| Formula | Symmetry | System | Functional | Remark | Result |
|---|---|---|---|---|---|
| rhombohedral BiSbS3 | R3m | 2D form, layer count 2 | PET-OMat-S+D3(BJ) (machine-learned potential) | - | cleavage energy Ecl 0.32 J/m^2 |
| GeBiTe2 | R-3m | - | DFT (LDA) | - | electronic density of states near the Fermi level (within about 0.4 eV) 0.498 states/eV per atom |
| tetragonal Zr3Ga2(100) | P4/mbm | 14.5 Å slab | DFT-PBEsol | - | calculated electronic band gap 0.00 eV |
| trigonal TaWS3Se | P3m1 | V(Se)^{0}, 24-atom host supercell | PBE+D3(BJ) | - | electronic density of states near the Fermi level (within about 0.4 eV) 0.407 states/eV per atom |
| hexagonal WMoSe2Te2 | P-6m2 | Mo(W)^{0}, biaxial ε∥ = -0.75%, (0001) plane in the ordered lattice's basis, cell size 24 atoms, μi at pure-element values | MACE-MPA-0 (machine-learned potential) | doubtful: it includes the strain energy of another functional's geometry | defect formation enthalpy ΔHf -0.53 eV |
| In2Ga3As5 | R3m | (11-20) surface, 6.2 Å film | DFT-PBE | - | E_vac − E_CBM 4.50 eV |
| SnGe3Si2N8 | C2 | neutral Sn interstitial, 28-atom cell | DFT (r2SCAN) | - | calculated max. energy gap near EF 0.515 eV; calculated HOMO-LUMO gap 0.515 eV |
| GeSiO4 | P21 | (001) surface, 21.4 Å film | DFT-PBE | - | surface energy 1.46 J/m^2 |
| zinc-blende SnC | F-43m | N substituting for C, 1 in 16 | DFT-PBEsol | - | lattice constant a 5.034 Å; mean dopant–neighbour distance over the 4 closest atoms 2.202 Å; ΔV/V (per-atom volumes) 0.155 % |
| InGaZnO4 | R3m | (11-20) surface, 5.0 Å film | DFT-PBEsol | - | surface energy 1.23 J/m^2 |
| hexagonal NbWS4 | P-6m2 | V(Nb)^{0}, relative to the pure elements, supercell of 24 atoms | DFT (LDA) | doubtful: it includes the strain energy of another functional's geometry | defect formation enthalpy ΔHf 5.86 eV |
| cubic ordered AlAs0.25P0.75 | P-43m | - | PBEsol+D3(BJ) | - | calculated electronic band gap 1.10 eV |